transition-state theory on ωB97M-V//r2SCAN+rVV10 gives H2O adsorbed on a full inhibitor layer of butylphosphonic acid (bound by BuPO3H2 + OH* → PC4H10O3* + H2O; 5.4 per nm²) on amorphous Al2O3 with 7.2 OH per nm² (1.11 nm² cell, gas at 10 Pa) (remark: r2SCAN+rVV10 missed its lab check on layers' densities and losses; one patch of a glass that a learned potential made; the reference surface relaxed to a lower form; the slab has a lower form) a log10 of the equilibrium fractional coverage by the intact molecule, ignoring reactions (250 °C) of -8.1.

transition-state theory on rev-vdW-DF2//r2SCAN+rVV10 predicts that HfCl4 adsorbed on a full inhibitor layer of butyltrihydroxysilane (bound by Si(nBu)(OH)3 + OH* → SiC4H11O3* + H2O; 4.2 per nm²), less one molecule per cell, on amorphous HfO2 with 6.7 OH per nm² (1.19 nm² cell) (remark: not checked against measurements; one patch of a glass that a learned potential made; the reference layer relaxed to a lower form; with estimated vibrations) has a Arrhenius activation energy of molecular desorption (250 °C) of 1.37 eV, a log10 of the rate constant of molecular desorption in s⁻¹ (150 °C) of 1.0, a log10 of the rate constant of molecular desorption in s⁻¹ (250 °C) of 4.1 and a log10 of the rate constant of molecular desorption in s⁻¹ (350 °C) of 6.2.

transition-state theory on HSE06-D3(BJ)//r2SCAN+rVV10 predicts that tricarbonyl(trimethylenemethane)ruthenium adsorbed on a full inhibitor layer of (dimethylamino)trimethylsilane (bound by SiMe3(NMe2) + H* → SiC3H9* + C2H7N; 3.4 per nm²), less one molecule per cell, on Si(100)-(2×1), with one OH and one H on each dimer, and every OH on the same side of the row (1.18 nm² cell, gas at 10 Pa) (remark: not checked against measurements; with estimated vibrations) has a log10 of the equilibrium fractional coverage by the intact molecule, ignoring reactions (250 °C) of -6.9.

transition-state theory on r2SCAN+rVV10 predicts that the reaction Ru(PhEt)(Et-chd·H)* + H2 → RuH(PhEt)(Et-chd·H)* + H* (with that H on an atom that held the fragment) on noncrystalline TiO2 having OH at an areal density of 4.1 per nm², plus the surface species produced by O-H* + Ru(PhEt)(Et-chd) → O-Ru(PhEt)(Et-chd·H)* (lateral cell area 1.46 nm², under 10 Pa of gas) (remark: not checked against measurements; a lower path may exist; one patch of a glass that a learned potential made; the precursor's own reaction is doubtful; with estimated vibrations) has a Arrhenius activation energy of the reaction from the adsorbed state (250 °C) of 1.23 eV and a log10 of the forward rate per site in s⁻¹, ignoring the reverse reaction (250 °C) of -7.6.